Calculated properties

Formula  System  Theory  Remark  Result
gaseous Co(CO)2(NO)(OH2)  name: aquadicarbonyl(nitrosyl)cobalt  G0W0@ωB97X-D3(BJ)//ωB97X-D3(BJ)  not checked against measurements; spin-contaminated  vertical ionization energy from occupied level 19 (counted from the HOMO, degenerate levels as one) 19.1 eV; vertical ionization energy from occupied level 20 (counted from the HOMO, degenerate levels as one) 20.1 eV; vertical ionization energy from occupied level 21 (counted from the HOMO, degenerate levels as one) 20.3 eV; vertical ionization energy from occupied level 22 (counted from the HOMO, degenerate levels as one) 21.8 eV; vertical ionization energy from occupied level 23 (counted from the HOMO, degenerate levels as one) 33.9 eV; vertical ionization energy from occupied level 24 (counted from the HOMO, degenerate levels as one) 35.0 eV
gaseous Rh(MeCp)(C2H4)  name: (ethylene)(methylcyclopentadienyl)rhodium  G0W0@ωB97X-D3(BJ)//ωB97X-D3(BJ)  not checked against measurements  vertical ionization energy from occupied level 19 (counted from the HOMO, degenerate levels as one) 21.4 eV; vertical ionization energy from occupied level 20 (counted from the HOMO, degenerate levels as one) 22.7 eV; vertical ionization energy from occupied level 21 (counted from the HOMO, degenerate levels as one) 23.3 eV; vertical ionization energy from occupied level 22 (counted from the HOMO, degenerate levels as one) 24.0 eV; vertical ionization energy from occupied level 23 (counted from the HOMO, degenerate levels as one) 27.0 eV
gaseous Ru(vtms)(CO)3  name: tricarbonyl(vinyltrimethylsilane)ruthenium  G0W0@ωB97X-D3(BJ)//ωB97X-D3(BJ)  not checked against measurements  vertical ionization energy from occupied level 19 (counted from the HOMO, degenerate levels as one) 18.9 eV; vertical ionization energy from occupied level 20 (counted from the HOMO, degenerate levels as one) 22.3 eV; vertical ionization energy from occupied level 21 (counted from the HOMO, degenerate levels as one) 23.0 eV; vertical ionization energy from occupied level 22 (counted from the HOMO, degenerate levels as one) 23.7 eV; vertical ionization energy from occupied level 23 (counted from the HOMO, degenerate levels as one) 34.5 eV
gaseous As(OH)(OiPr)2  name: hydroxydiisopropoxyarsine  G0W0@ωB97X-D3(BJ)//ωB97X-D3(BJ)  not checked against measurements  vertical ionization energy from occupied level 19 (counted from the HOMO, degenerate levels as one) 20.4 eV; vertical ionization energy from occupied level 20 (counted from the HOMO, degenerate levels as one) 22.6 eV; vertical ionization energy from occupied level 21 (counted from the HOMO, degenerate levels as one) 24.7 eV; vertical ionization energy from occupied level 22 (counted from the HOMO, degenerate levels as one) 30.5 eV; vertical ionization energy from occupied level 23 (counted from the HOMO, degenerate levels as one) 31.7 eV
gaseous MoCpF  name: (cyclopentadienyl)fluoromolybdenum  G0W0@ωB97X-D3(BJ)//ωB97X-D3(BJ)  not checked against measurements  vertical ionization energy from occupied level 19 (counted from the HOMO, degenerate levels as one) 34.3 eV
gaseous POCl2  name: dichlorooxophosphorus  G0W0@ωB97X-D3(BJ)//ωB97X-D3(BJ)  not checked against measurements  vertical ionization energy from occupied level 19 (counted from the HOMO, degenerate levels as one) 31.5 eV
gaseous La(iPr-fmd)  name: (N,N'-diisopropylformamidinato)lanthanum  G0W0@ωB97X-D3(BJ)//ωB97X-D3(BJ)  not checked against measurements; a ground state's spin is unsure  vertical ionization energy from occupied level 19 (counted from the HOMO, degenerate levels as one) 23.7 eV; vertical ionization energy from occupied level 20 (counted from the HOMO, degenerate levels as one) 24.8 eV; vertical ionization energy from occupied level 21 (counted from the HOMO, degenerate levels as one) 25.5 eV; vertical ionization energy from occupied level 22 (counted from the HOMO, degenerate levels as one) 25.6 eV; vertical ionization energy from occupied level 23 (counted from the HOMO, degenerate levels as one) 27.2 eV; vertical ionization energy from occupied level 24 (counted from the HOMO, degenerate levels as one) 29.4 eV